First-principles data

FePt4Mn4 (I4/mmm, #139) by PET-OMat-S (machine-learned potential) (remark: without LO-TO splitting) → highest-frequency Γ mode without LO–TO splitting 262 1/cm
C6H4BrNO (P21), at 1 GPa by r2SCAN+D3(BJ) (remark: without LO-TO splitting) → highest-frequency Γ mode without LO–TO splitting 3241 1/cm
YPt3Ge (P4mm, #99) by rev-vdW-DF2 (remark: without LO-TO splitting) → highest-frequency Γ mode without LO–TO splitting 292 1/cm
Ag2ZrWO6 (R3, #146) by CHGNet 0.3.0+D3(BJ) (machine-learned potential) (remark: without LO-TO splitting) → highest-frequency Γ mode without LO–TO splitting 689 1/cm
AuAg2Se2 (C2/m, #12) by PET-OMat-S (machine-learned potential) (remark: doubtful: it relaxed to a cell whose proportions differ from the given one's by over 8%; without LO-TO splitting) → highest-frequency Γ mode without LO–TO splitting 222 1/cm
SrZn7O8 (P3m1, #156) by rigid-ion Morse (force field) (remark: without LO-TO splitting) → highest-frequency Γ mode without LO–TO splitting 683 1/cm
Zn5SeTe4 (I-4) by MACE-MPA-0 (machine-learned potential) (remark: without LO-TO splitting) → highest-frequency Γ mode without LO–TO splitting 187 1/cm
MgMn2Cl6 (C2/m, #12) by rVV10 (remark: not the ground state; without LO-TO splitting) → highest-frequency Γ mode without LO–TO splitting 307 1/cm